Crystal & Symmetry & Case & Functional & Remark & Result \\
\hline
a-InGaZnO4 (low density, 5.24 g/cc) & - & O atom (neighbours Ga at 1.80 Å (which has 3 O), Zn at 1.93 Å (4 O), Zn at 1.95 Å (4 O); 2.88 Å from the defect) at an O vacancy holding two H (charge 0; as two H on metals; the missing O was bonded to 2 Ga and 1 Zn; nearest metals Ga at 1.7 Å, Ga at 1.9 Å, Zn at 3.4 Å, In at 3.9 Å and Ga at 4.1 Å) & r2SCAN ΔSCF & not checked against measurements; a learned potential made the glass & core-electron binding energy shift ΔCEBE of O 1s from the O mean in the defect-free film -0.32 eV \\
a-Al2O3 with OH coverage of 7.2 nm⁻² & - & O atom (bonded to C, and to Al of the surface) of intact adsorbed CoCp(CO)2, surface coverage 0.90 nm⁻² & HSE06 ΔSCF on r2SCAN+rVV10 geometries & not checked against measurements; one small patch, and a learned potential made the glass; the surface is metastable, as it has a lower form & core-level O 1s binding-energy shift (relative to O bonded to C in gaseous CoCp(CO)2) 0.15 eV \\
a-InGaZnO (In:Ga:Zn = 10:1:1) & - & O atom (neighbours Ga at 1.93 Å (which has 5 O), In at 2.09 Å (5 O), In at 2.13 Å (4 O), In at 2.50 Å (7 O)), quenched structure 3, no defects & HSE06 ΔSCF on r2SCAN geometries & not checked against measurements; a learned potential made the glass & core-electron binding energy shift ΔCEBE of O 1s from the O mean in the defect-free film 0.18 eV \\
amorphous Al2O3 on amorphous SiO2 & - & O atom (bonded to 1 Si at 1.65 Å and 2 Al at 1.89 to 1.93 Å; 0.8 Å into the amorphous SiO2 from the interface) in a stack & HSE06 ΔSCF & atoms' shifts narrowly missed their lab check; one small model of the interface; includes this model's interface dipole & O 1s XPS peak shift towards higher binding energy from the average position inside the amorphous Al2O3 0.40 eV \\
amorphous HfO2 with 6.7 OH per nm² & - & O atom (bonded to 2 H, and to Hf of the surface; donating an H bond to O) of intact adsorbed H2O, coverage 0.84 per nm² & r2SCAN ΔSCF on r2SCAN+rVV10 geometries & not checked against measurements; one small patch, and a learned potential made the glass & ΔBE(O 1s) vs. gas-phase H2O (reference O bonded to 2 H) -2.04 eV; initial-state part of BE(O 1s) − BE(1s of O bonded to 2 H in H2O gas) 0.36 eV; final-state contribution to the O 1s core-level shift relative to O bonded to 2 H in gas-phase H2O -2.40 eV \\
a-Al2O3 on a-InGa3Zn2O8 & - & O atom (bonded to 2 Al at 1.70 to 1.81 Å with an angle of 156°; 4.7 Å from the defect's centre; 3.7 Å into the amorphous Al2O3 from the interface) at an O vacancy (charge 0; 5.2 Å into the amorphous Al2O3 from the interface) in a stack & HSE06 ΔSCF & atoms' shifts narrowly missed their lab check; one small model of the interface; includes this model's interface dipole & ΔBE(O 1s) vs. the interior mean of defect-free amorphous InGa3Zn2O8 -1.37 eV \\
pristine RuAl (110) facet & - & O atom (bonded to H and C, and to Ru of the surface) of intact adsorbed HCOOH, surface coverage 1.00 nm⁻² & RPBE ΔSCF on r2SCAN+rVV10 geometries & not checked against measurements; at best metastable, as a reacted form is lower & ΔBE(O 1s) vs. O bonded to H and C in HCOOH(g), bare-surface work function added -2.78 eV \\
(111) face of TiN with a full O adlayer, one-third H-capped, occupying the positions of the missing next N layer & - & O atom (in OH; bonded to H, and to Ti of the surface; one of 2 alike) of reacted H2O2 (split into 2 × OH (on Ti)), surface coverage 1.08 nm⁻² & RPBE ΔSCF on r2SCAN+rVV10 geometries & not checked against measurements; an idealized termination; other products may be lower & O 1s binding energy shift vs. O bound to H and O in gaseous H2O2, after adding the work function of the adsorbate-free surface -5.85 eV \\
clean m-ZrO2(-111) & - & O atom (bonded to C, and to Zr of the surface; accepting an H bond from O) of intact adsorbed hexafluoroacetylacetone (enol), surface coverage 0.75 nm⁻² & r2SCAN ΔSCF on r2SCAN+rVV10 geometries & not checked against measurements; at best metastable, as a reacted form is lower & core-level O 1s binding-energy shift (relative to O bonded to C in gaseous Hhfac) -2.42 eV; initial-state part of the O 1s shift (relative to O bonded to C in gaseous Hhfac) -1.12 eV; final-state (screening) part of the O 1s shift (relative to O bonded to C in gaseous Hhfac) -1.30 eV \\
a-ZrO2 on a-Al2O3 & - & O atom (bonded to 2 Zr at 1.97 to 2.00 Å with an angle of 144°; 6.2 Å from the defect's centre; 5.1 Å into the amorphous ZrO2 from the interface) at an O vacancy (charge 0; 1.7 Å into the amorphous ZrO2 from the interface) in a stack & PBEsol ΔSCF on HSE06 geometries & atoms' shifts narrowly missed their lab check; one small model of the interface & ΔBE(O 1s) vs. the interior mean of defect-free amorphous ZrO2 -0.34 eV; initial-state contribution to the O 1s core-level shift relative to the mean line position inside defect-free amorphous ZrO2 -0.27 eV; screening contribution to the O 1s binding-energy shift with respect to the average inside the a-ZrO2 without the defect -0.07 eV \\
amorphous oxide of Ga and Zn in the atomic ratio 2:1 & - & O atom (neighbours Ga at 1.84 Å (which has 4 O), Ga at 1.84 Å (3 O), Zn at 1.96 Å (4 O); 2.39 Å from the defect) at an O vacancy holding one H (charge -1; as H on metal; the missing O was bonded to 3 Ga; nearest metals Ga at 1.8 Å, Ga at 2.4 Å, Ga at 2.5 Å, Ga at 2.6 Å and Zn at 3.0 Å) & LAK ΔSCF on r2SCAN geometries & not checked against measurements; a learned potential made the glass; metals trap two of the electrons, and in HSE06 such forms are almost never as stable as charge +1; without the cell's charged background, about 0.2 eV higher per unit of positive charge & core-electron binding energy shift ΔCEBE of O 1s from the O mean in the defect-free film -0.50 eV \\
amorphous oxide of In and Ga in the atomic ratio 1:1 & - & O atom (neighbours Ga at 1.95 Å (which has 5 O), In at 2.08 Å (5 O), In at 2.27 Å (6 O), In at 2.39 Å (6 O)), quenched structure 2, no defects & HSE06 ΔSCF on r2SCAN geometries & not checked against measurements; a learned potential made the glass & core-electron binding energy shift ΔCEBE of O 1s from the O mean in the defect-free film 0.47 eV \\
a-SiO2 on a-InGaZnO4 & - & O atom (bonded to 2 Ga at 1.84 Å and 1 In at 2.34 Å; 1.7 Å from the defect's centre; 3.9 Å into the amorphous InGaZnO4 from the interface) at a Ga vacancy with added H (charge -2; 2.9 Å into the amorphous InGaZnO4 from the interface) in a stack & r2SCAN ΔSCF on HSE06 geometries & atoms' shifts narrowly missed their lab check; one small model of the interface; includes a wider rearrangement of the stack & ΔBE(O 1s) vs. the interior mean of defect-free amorphous InGaZnO4 -0.38 eV \\
ordered Hf0.5Zr0.5O2 & Pc, monoclinic & interstitial N (N(i)), polar orthorhombic phase, Hf and Zr in alternate (001) planes, charge -3, on the O site with 2 Zr at 2.04 to 2.16 Å and 1 Hf at 2.13 Å, atom: O with 1 Hf at 2.07 Å, 3 Zr at 2.12 to 2.67 Å, 1 N at 2.32 Å and 5 O at 2.38 to 2.66 Å, part of the defect & HSE06 ΔSCF on r2SCAN geometries & such values missed their lab check; metastable, as the same atoms form a lower defect & O 1s core-level binding energy shift relative to the average over O sites in the perfect crystal -1.41 eV \\
a-InGaZnO (In:Ga:Zn = 5:1:6) & - & O atom (neighbours Ga at 1.85 Å (which has 4 O), In at 2.03 Å (5 O), In at 2.18 Å (5 O); 2.85 Å from the defect) at an O vacancy holding one H (charge +1; as H on metal; the missing O was bonded to 3 In; nearest metals In at 2.1 Å, In at 2.3 Å, In at 2.6 Å, In at 2.9 Å and In at 3.3 Å) & HSE06 ΔSCF on r2SCAN geometries & not checked against measurements; a learned potential made the glass; without the cell's charged background, about 0.2 eV higher per unit of positive charge & core-electron binding energy shift ΔCEBE of O 1s from the O mean in the defect-free film 0.37 eV \\
a-InGaZnO (In:Ga:Zn = 3:1:2) & - & O atom (neighbours Zn at 1.91 Å (which has 4 O), In at 2.04 Å (5 O), In at 2.11 Å (5 O)), quenched structure 5, no defects & LAK ΔSCF on r2SCAN geometries & not checked against measurements; a learned potential made the glass & core-electron binding energy shift ΔCEBE of O 1s from the O mean in the defect-free film -0.41 eV \\
amorphous oxide of In and Zn in the atomic ratio 1:3 & - & O atom (neighbours Zn at 1.94 Å (which has 3 O), Zn at 1.95 Å (4 O), In at 2.10 Å (6 O), Zn at 2.16 Å (4 O); 2.48 Å from the defect) at interstitial H (charge -1; as H on metal; nearest metals Zn at 1.7 Å, Zn at 1.8 Å, Zn at 2.5 Å, Zn at 2.6 Å and Zn at 3.0 Å) & LAK ΔSCF on r2SCAN geometries & not checked against measurements; a learned potential made the glass; usually not the lowest form at this charge; includes a lasting rearrangement of the glass; without the cell's charged background, about 0.2 eV higher per unit of positive charge & core-electron binding energy shift ΔCEBE of O 1s from the O mean in the defect-free film -0.49 eV \\
α-cristobalite SiO2(101) slab with single (Q3) silanols at a coverage of 4.9 nm⁻² & - & O atom (in C4H11O2Si; bonded to C and Si; accepting an H bond from O) of the adsorbed product of the step O-Si(nPr)(OMe)2* + H2O → O-Si(nPr)(OH)(OMe)* + MeOH (earlier: Si(nPr)(OMe)3 binds at O-H and loses OMe as MeOH), surface coverage 0.61 nm⁻² & HSE06 ΔSCF on r2SCAN+rVV10 geometries & not checked against measurements; the product may have lower forms & core-level O 1s binding-energy shift (relative to O bonded to C and Si in gaseous Si(nPr)(OMe)3) 0.27 eV \\
TiN(001)/m-HfO2(010)/TiN(001) stack & - & O atom (bonded to 3 Hf at 2.06 to 2.18 Å; 4.4 Å into the monoclinic HfO2(010) from the electrode's outer plane) in a stack & PBEsol ΔSCF on r2SCAN geometries & atoms' shifts narrowly missed their lab check; one small model of the interface; the stack has a lower, rebuilt form; the shift's zero is unsure by a few tenths of an eV & ΔE_B(O 1s) relative to the m-HfO2(010) average taken 3–5.5 Å from the metal electrode 0.29 eV; initial-state part of ΔE_B(O 1s) w.r.t. the mean E_B of sites 3–5.5 Å from the metal in monoclinic HfO2(010) 0.24 eV; final-state (screening) contribution to the O 1s binding energy shift with respect to the average in monoclinic HfO2(010) at 3–5.5 Å from the metal 0.05 eV \\
amorphous In-Ga-Zn oxide (In:Ga:Zn = 2:1:2) & - & O atom (neighbours Ga at 1.86 Å (which has 4 O), Zn at 1.95 Å (4 O), Zn at 2.07 Å (2 O), In at 2.43 Å (6 O); 3.3 Å from the defect) at an O vacancy holding one H (charge -1; as H on metal; the missing O was bonded to 2 In and 2 Zn; nearest metals In at 2.2 Å, In at 2.2 Å, Zn at 2.5 Å, Zn at 2.9 Å and Zn at 3.0 Å) & HSE06 ΔSCF on r2SCAN geometries & not checked against measurements; a learned potential made the glass; it may ionize in a larger cell; metals trap two of the electrons, and in HSE06 such forms are almost never as stable as charge +1; includes a lasting rearrangement of the glass; without the cell's charged background, about 0.2 eV higher per unit of positive charge & core-electron binding energy shift ΔCEBE of O 1s from the O mean in the defect-free film 0.51 eV \\
a-HfO2 on a-Al2O3 & - & O atom (bonded to 3 Hf at 2.04 to 2.21 Å; 5.0 Å from the defect's centre; 4.3 Å into the amorphous HfO2 from the interface) at an O vacancy (charge +1; spin moment 1 μB; 1.7 Å into the amorphous HfO2 from the interface) in a stack & HSE06 ΔSCF & atoms' shifts narrowly missed their lab check; one small model of the interface; the mean of any spin-split line; includes a wider rearrangement of the stack; the carrier is trapped on other atoms nearby & O 1s chemical shift relative to the same atom in the absence of the defect 1.11 eV \\
rutile SnO2 & P42/mnm, tetragonal & Ga–H defect pair (Ga(Sn)–H(i)), charge 0, atom: O with 1 H at 0.98 Å, 2 Sn at 2.17 Å and 1 Ga at 2.24 Å, 1.0 Å from the defect & PBEsol ΔSCF on r2SCAN geometries & such values missed their lab check & O 1s XPS chemical shift relative to the defect-free host 1.68 eV \\
amorphous oxide of In and Zn in the atomic ratio 1:2 & - & O atom (neighbours Zn at 2.00 Å (which has 4 O), In at 2.05 Å (5 O), In at 2.10 Å (5 O); 2.54 Å from the defect) at an O vacancy holding one H (charge +1; as H on metal; the missing O was bonded to 2 In and 2 Zn; nearest metals Zn at 2.0 Å, Zn at 2.1 Å, In at 2.1 Å, In at 2.4 Å and Zn at 3.4 Å) & HSE06 ΔSCF on r2SCAN geometries & not checked against measurements; a learned potential made the glass; without the cell's charged background, about 0.2 eV higher per unit of positive charge & core-electron binding energy shift ΔCEBE of O 1s from the O mean in the defect-free film 0.04 eV \\
a-Al2O3 on a-In3GaZn2O8 & - & O atom (bonded to 3 Al at 1.74 to 1.79 Å; 2.3 Å from the defect's centre; 5.2 Å into the amorphous Al2O3 from the interface) at an O vacancy (charge 0; 4.2 Å into the amorphous Al2O3 from the interface) in a stack & r2SCAN ΔSCF on HSE06 geometries & atoms' shifts narrowly missed their lab check; one small model of the interface & O 1s chemical shift relative to the same atom in the absence of the defect -0.15 eV \\
SiO2 on Ge(001) & - & O atom (bonded to 2 Si at 1.62 to 1.63 Å with an angle of 142°; 5.1 Å into the amorphous SiO2 from the interface) in a stack & r2SCAN ΔSCF on HSE06 geometries & atoms' shifts narrowly missed their lab check; one small model of the interface & O 1s XPS peak shift towards higher binding energy from the average position inside the amorphous SiO2 0.11 eV \\
SiO2 on Si(001) (model 2) & - & O atom (bonded to 2 Si at 1.62 to 1.64 Å with an angle of 145°; 4.3 Å from the defect's centre; 0.9 Å into the amorphous SiO2 from the interface) at an O vacancy (charge 0; 0.9 Å into the Si from the interface) in a stack & PBEsol ΔSCF on HSE06 geometries & atoms' shifts narrowly missed their lab check; one small model of the interface & ΔBE(O 1s) vs. the interior mean of defect-free amorphous SiO2 -0.48 eV; initial-state contribution to the O 1s core-level shift relative to the mean line position inside defect-free amorphous SiO2 0.20 eV; screening contribution to the O 1s binding-energy shift with respect to the average inside the a-SiO2 without the defect -0.68 eV \\
HfO2/nitrided SiO2 on Si(001) & - & O atom (bonded to 2 Si at 1.65 to 1.67 Å and 1 Hf at 2.49 Å; 2.7 Å into the amorphous SiO2 from the SiO2/HfO2 interface nearest the channel's lower face) in a stack & HSE06 ΔSCF & atoms' shifts narrowly missed their lab check; one small model of the interface & O 1s binding energy minus its mean inside the amorphous SiO2 on the top side of the channel 1.15 eV \\
amorphous In-Zn oxide (In:Zn = 1:1) & - & O atom (of those within 4 Å) whose 1s level changes most at an O vacancy holding one H (charge -1; with two electrons trapped on metals) & LAK ΔSCF on r2SCAN geometries & not checked against measurements; a learned potential made the glass; without the cell's charged background, about 0.2 eV higher per unit of positive charge; most sites may ionize in a larger cell; some sites aren't minima in HSE06; most sites are probably less stable than at charge +1 & ΔE_B(O 1s) relative to the O average in the defect-free film (mean of 5 sites) -0.43 eV; O 1s core-level shift (CLS) from the mean O 1s BE of the defect-free film, minimum across 5 sites -1.50 eV; O 1s core-level binding energy shift relative to the O average in the defect-free film (maximum over 5 sites) 0.13 eV \\
hexagonal La2O3 & P-3m1, trigonal & F–vacancy defect pair (F(O)–V(La)), charge -2, on the O site with 4 La at 2.37 to 2.45 Å, atom: O with 3 La at 2.28 to 2.32 Å, 2.5 Å from the defect & r2SCAN ΔSCF & such values missed their lab check & O 1s BE shift referenced to the same crystallographic site in the pristine host -0.59 eV; O 1s core-level binding energy shift relative to the average over O sites in the perfect crystal -0.46 eV; initial-state O 1s binding-energy shift with respect to the corresponding site in the pristine crystal -0.56 eV; final-state relaxation contribution to the O 1s BE shift from the perfect-lattice value at the same site -0.03 eV \\
adsorbate-free Cu(111) & - & O atom (bonded to Mo) of intact adsorbed MoO2Cl2, surface coverage 1.14 nm⁻² & r2SCAN ΔSCF on r2SCAN+rVV10 geometries & not checked against measurements; partly dissociated, with a bond stretched by over 18%; at best metastable, as a reacted form is lower & O 1s XPS chemical shift referenced to O bonded to Mo in the free MoO2Cl2 molecule after addition of the adsorbate-free surface's work function -3.72 eV; initial-state contribution to the oxygen 1s chemical shift from oxygen bonded to molybdenum in MoO2Cl2 vapour, corrected by adding the adsorbate-free substrate's work function -0.67 eV; final-state component ΔE_final of the O 1s shift from O bonded to Mo in MoO2Cl2 gas, after addition of the work function of the surface without adsorbate -3.05 eV \\
a-ZrO2 on a-SiO2 & - & O atom (bonded to 3 Zr at 2.05 to 2.14 Å; 1.4 Å into the amorphous ZrO2 from the interface) in a stack & r2SCAN ΔSCF on HSE06 geometries & atoms' shifts narrowly missed their lab check; one small model of the interface & O 1s XPS peak shift towards higher binding energy from the average position inside the amorphous ZrO2 0.20 eV \\
hafnon (HfSiO4) & - & vacancy–H defect pair (V(Si)–H(i)), charge -3, atom: O with 1 H at 0.98 Å and 2 Hf at 2.04 to 2.16 Å, 1.0 Å from the defect & r2SCAN ΔSCF & such values missed their lab check & O 1s XPS chemical shift relative to the defect-free host -1.19 eV; initial-state contribution to the O 1s core-level shift relative to the perfect crystal -1.29 eV; final-state relaxation contribution to the O 1s BE shift from the perfect-lattice value 0.10 eV \\